First-principles data

BSE on r²SCAN run on Na2LiBe2F7 (P-42_1m) finished: X-ray linear dichroism (XLD) at the fluorine K edge = 0.55 Mb, energy of the first F K-edge peak below the conduction band minimum (BSE) = 1.2 eV
BSE on r²SCAN run on RbIO2F2 (rubidium difluoroiodate) (Pca2_1) finished: X-ray linear dichroism (XLD) at the fluorine K edge = 4.56 Mb, energy of the first F K-edge peak below the conduction band minimum (BSE) = 3.6 eV
BSE on r²SCAN run on Tl4Mg3F10 (I4/mmm) finished: X-ray linear dichroism (XLD) at the fluorine K edge = 1.59 Mb, energy of the first F K-edge peak below the conduction band minimum (BSE) = 0.3 eV
BSE on r²SCAN run on NaCa2PrF8 (I4/mmm) finished: X-ray linear dichroism (XLD) at the fluorine K edge = 0.20 Mb, energy of the first F K-edge peak below the conduction band minimum (BSE) = 2.8 eV
BSE on r²SCAN run on RbSO2F (P21/m) finished: X-ray linear dichroism (XLD) at the fluorine K edge = 6.21 Mb, energy of the first F K-edge peak below the conduction band minimum (BSE) = 4.6 eV